Calculated properties

r²SCAN with HSE06 band edges gives a platinum substitutional on gallium (PtGa) in GaAl₃P₄ [No. 215] (ordered alloy) (remark: spin-orbit coupling matters here, and is left out; less sure for a partly filled d or f shell; a charge may not be stable) a charge-state transition level (1+/2+) referenced to the VBM of 0.16 eV and a charge-state transition level (1+/2+) under the CBM of 2.15 eV. HSE06 predicts that the sulfur-oxygen pair (S_Si–Oᵢ) in diamond cubic silicon (net spin moment: 1 μB for charge +1, 0 μB for charge 0, metastable defect configuration for charge 0) has a charge-state transition level (0/1+) referenced to the VBM of 1.02 eV and a charge-state transition level (0/1+) under the CBM of 0.12 eV. HISS predicts that a vanadium substitutional on aluminum in rhombohedral perovskite lanthanum aluminate (spin-polarized, total moment 2 μB at charge state 0 and 3 μB at charge state -1) (remark: this method missed its lab check) has a charge-state transition level (1-/0) referenced to the VBM of 4.83 eV and a charge-state transition level (1-/0) under the CBM of 1.33 eV. HSE06 predicts that La on Al's site next to La on Al's site in α-Al2O3 [R-3c] (in its lowest form at each charge) (remark: not checked against measurements) has a charge-state transition level (0/1+) referenced to the VBM of 1.09 eV, a shift per unit pressure of the (+1/0) defect level measured from the valence band edge, ET − EV of 0 meV/GPa and a pressure coefficient of the depth of the (+1/0) charge transition level below the conduction band edge of 52 meV/GPa.